Simulation summary

Task: estimate the r²SCAN molecular dynamics result for the recoil ejection of HfF2 from the surface of fluorinated monoclinic HfO2(-111), with 18.3 F per nm², then modified (O replaced by 2 F: 2.3 per nm²) (kick along the outward normal to the group HfF2 as a whole, which has 5 Hf-F bonds to the surface and whose Hf lies 1.52 Å below the highest atom, 1.31 nm² cell at 0 K, one trajectory after a recoil of 10.04 eV, the departing fragment being the kicked atoms with any ligands that hung on them, less any that have broken away) (remark: may be off, as the trajectory didn't conserve energy well).
Answer: magnetic moment within the departing fragment's atomic spheres (at 231.67 fs) 0.00 μB, magnetic moment within the departing fragment's atomic spheres (at 292.24 fs) 0.00 μB and magnetic moment within the departing fragment's atomic spheres (at 370.09 fs) 0.00 μB